First-principles data

Formula  Symmetry  Case  observed  Method  Remark  Formation energy [eV per atom]
rhombohedral Al2B3P4As  No. 160  -  -  r2SCAN+D4  -  -0.3
hexagonal Ca2NCl  No. 194  -  -  r2SCAN+D3(BJ)  doubtful: it includes the strain energy of another functional's geometry  -1.9
Nb5Te4  I4/m  -  -  MACE-MPA-0 (machine-learned potential)  -  -0.4
orthorhombic Ti2NbSn  No. 40  -  -  PET-OMat-S (machine-learned potential)  -  -0.3
Sc6As2S  C2/m  -  -  hybrid DFT (HSE06)  -  -1.2
monoclinic MgPd2Ag6  No. 12  -  -  DFT-PBEsol  -  -0.2
orthorhombic Ta2NbVW2Mo2  No. 63  -  -  DFT (r2SCAN)  -  -0.1
tetragonal Nb3C2  No. 127  -  -  DFT (r2SCAN)  -  -0.3
HfZr6In  P-6m2  -  -  r2SCAN-L  -  -0.1
tetragonal Ru2NiAl2  No. 107  -  -  PET-OMat-S (machine-learned potential)  -  -0.4
tetragonal Rh2PdSi2  No. 127  -  -  SevenNet-0 (machine-learned potential)  -  -0.8
Cs3RbKNaAs2  P3m1  -  -  PET-OMat-S (machine-learned potential)  -  -0.3
Ag3AsO4  R3c  -  Ag3AsO4 (cubic, P-43n): formation enthalpy = -634 kJ/mol (298 K)  PBEsol+D3  doubtful: it includes the strain energy of another functional's geometry  -0.6
monoclinic SnSbTe3  No. 11  -  -  hybrid DFT (HSE06)  doubtful: it includes the strain energy of another functional's geometry  -0.1
tetragonal Mg3TaPd4  No. 123  -  -  DFT-PBEsol  -  -0.6
monoclinic ordered Ta3.5Nb0.5N3  No. 12  -  -  hybrid DFT (HSE06)  -  -1.0
monoclinic CoPd2NiGe8  No. 5  -  -  DFT-PBEsol  -  -0.2
tetragonal TaAl  No. 141  -  TaAl (phase not stated): formation enthalpy = -19.2 kcal/mol (298 K)  hybrid DFT (HSE06)  doubtful: it includes the strain energy of another functional's geometry  -0.3
monoclinic SrLaAgSe3  No. 11  -  -  DFT-PBEsol  -  -1.5
HfPtGe  Pnma  -  -  DFT (LDA)  doubtful: it includes the strain energy of another functional's geometry  -1.0
CuAuAg7  P312  -  -  DFT (LDA)  doubtful: it includes the strain energy of another functional's geometry  0.0
hexagonal Ta2PtAl3  No. 194  -  -  BEEF-vdW  -  -0.6
YInI6  C2  sheet, 1 layer  -  r2SCAN+D3(BJ)  -  -1.3
triclinic SrPS4  No. 2  -  -  r2SCAN+rVV10  -  -1.1